First-principles data

| formula | system | functional | remark | γ_surf (mean of both faces, relative to the crystal and free HCl at 0 K) [J/m²] | formation energy relative to monoclinic P21/c bulk and gas-phase HCl at 0 K [meV per cation] | relative energy of the parent bulk polymorph, referenced to bulk monoclinic P21/c [meV per cation] |
|---|---|---|---|---|---|---|
| substrate-free Hf0.5Zr0.5O2 film 6 cation layers thick, cut parallel to the (100) plane of the antipolar Pbca crystal | 1 HCl adsorbed on each side of the slab per 27 Å² cell, Hf and Zr on alternating planes, indexed to a 10.0 × 5.2 × 5.1 Å bulk cell | r2SCAN on r2SCAN+rVV10 geometries | not checked against measurements | 0.8 | 253.3 | 40.9 |